Computed values

Crystal  System  Functional  Remark  Result
amorphous SiO2 with 4.1 OH per nm²  reaction O-H* + HfCpCl3 → O-HfCl3* + CpH (HfCpCl3 = trichloro(cyclopentadienyl)hafnium) at a full inhibitor layer of bis(dimethylamino)dimethylsilane (bound by SiMe2(NMe2)2 + H* → SiC4H12N* + C2H7N; 2.1 per nm²), 1.45 nm² cell  ωB97M-V//r²SCAN+rVV10  not checked against measurements; one patch of a glass that a learned potential made; the separated products may be too high; the slab has a lower form  ΔE, separated reactants → separated products 0.47 eV
N_O in low-density a-InGaZnO4 (5.24 g/cm³)  at an O site originally bonded to Ga at 1.84 Å, Ga at 1.84 Å, Zn at 2.04 Å, Fermi level at the conduction band minimum, against ½N2 and ½O2  HSE06 (relaxed in HSE06)  a learned potential made the glass; not checked against measurements, and a related check on crystals missed; one site in one model  E_f (q = +1) 5.50 eV; E_f (q = 0) 4.41 eV; E_f (q = -1) 3.90 eV